First-principles data

YbAl3, (311) film, about 8 Å thick, with Pb for the outermost Al by LDA -> electronic DOS in a window of about ±0.2 eV centered on the Fermi energy 0.553 states/eV per atom
Li2SnI4 (P-1), neutral I vacancy (5-fold site), 35-atom cell by PBEsol -> mean radial shift ⟨Δr⟩ of the defect's first neighbours (negative if inward) -0.038 Å, largest displacement of a host atom 0.476 Å